{"compound": "cesium sodium lead chloride CsNaPb2Cl6", "space_group": "No. 146", "method": "r2SCAN+rVV10", "formation energy [eV/atom]": -1.73}
{"compound": "Rb2SnIBr5", "space_group": "No. 107", "method": "r2SCAN+rVV10", "mass per unit volume [g cm⁻³]": 4.33}
{"compound": "MoRh6Sn intermetallic", "space_group": "No. 123", "method": "r²SCAN", "remark": "metallic, and in good metals electrons carry most of the heat", "electron thermal conductivity ke at 300 K (WF law) [W/(m·K)]": 43, "ratio of bulk modulus to shear modulus": 1.93, "P-wave velocity VP [km s⁻¹]": 5.98, "S-wave velocity VS [km s⁻¹]": 3.31, "average sound speed v_avg [km s⁻¹]": 3.69, "characteristic Debye temperature Θ [K]": 450, "amorphous limit of the lattice thermal conductivity [W/(m·K)]": 1.2}
{"compound": "titanium bismuth selenide Ti2BiSe", "space_group": "No. 14", "method": "r²SCAN", "Fermi-level density of states [per eV per atom]": 0.25}